Sb-for-Si substitution at an undercoordinated Si site (three Si–N back bonds, one dangling bond) near the interface in SiO2-capped Si3N4, z = 6.8 Å into amorphous Si3N4, with z = 0 at interface 1; r2SCAN (remark: one site in one model; the defect moves or rebonds away from this site; the same calculation in HSE06 missed its lab check); transition level above valence band of amorphous Si3N4 (0/-2) 2.13 eV